kesterite Ag2ZnSnTe4 / r2SCAN+rVV10 with HSE06 band edges / p-type doping limit above the VBM: -0.04 eV / n-type doping limit (E_CBM − E_F): 0.29 eV
(10-10) ScIr3B4 surface (#176), Ir termination above ScIr / r2SCAN / WF: 4.17 eV
Ba2SrO3 (Immm), Li on Sr's site / r2SCAN with HSE06 band edges / acceptor ionization energy (0/−): 0.52 eV / (0/−) acceptor level below the conduction band: 3.03 eV
MnFe4Si3 (Amm2), (100) surface, ending in Mn2FeSi3 over 2 Fe / r2SCAN / WF: 4.39 eV
(010) Ca2AgSi3 surface (#69), half a layer of Ca termination above AgSi3 / r2SCAN / out-of-plane displacement of outer calcium atoms (positive away from the slab centre): -0.38 Å
C8H12Li2N2O13 (P21/m), (010) surface, ending in HO2 (out of C2HO2) over 2 H, 2 C (out of C2HO2), O, O, O, 2 C, 3 H, Li2O3N2, 3 H, 2 C, O, O, O and C2HO2 / r2SCAN+rVV10 / out-of-plane displacement of outer oxygen atoms (positive away from the slab centre): -0.04 Å / out-of-plane displacement of outer hydrogen atoms (positive away from the slab centre): -0.02 Å
ordered W0.5Mo0.5S2 (#35), S-on-Mo antisite defect / r2SCAN+rVV10 with HSE06 band edges / number of unpaired electrons in the 0 charge state: 0.00 / number of unpaired electrons in the -1 charge state: 1 / number of unpaired electrons in the -2 charge state: 0.00
β-Si3N4 (P63/m), C on N's site / r2SCAN / (+/0) donor level above the valence band: 0.30 eV / acceptor ionization energy (0/−): 1.51 eV
CuInW2O8 (#15), W-on-In antisite defect / DD-RSH-CAM / (3+/2+) triple donor level above the valence band: 0.47 eV / (3+/2+) triple donor level below the conduction band: 2.05 eV / (2+/+) double donor level above the valence band: 0.98 eV / (2+/+) double donor level below the conduction band: 1.53 eV / (+/0) donor level above the valence band: 1.47 eV / donor ionization energy (+/0): 1.04 eV
Sr2MgSb2 (#36), substitutional O on the Sb site, 4a site at (0, 0.17, 0.74) / r2SCAN+rVV10 with HSE06 band edges / number of unpaired electrons in the +1 charge state: 0.00 / number of unpaired electrons in the 0 charge state: 1 / number of unpaired electrons in the -1 charge state: 0.00
MgMn(CO3)2 (R-3), (01-12) surface, ending in half a plane of C2O2 over 2 O, from the bulk band edges / r2SCAN+U / IP: 7.18 eV
(102) beta-AgCuPO4 surface, AgO termination above half a layer of O, half a layer of O, P, Cu, PO and 2 O / r2SCAN / out-of-plane displacement of outer silver atoms (positive away from the slab centre): -0.50 Å / out-of-plane displacement of outer oxygen atoms (positive away from the slab centre): -0.45 Å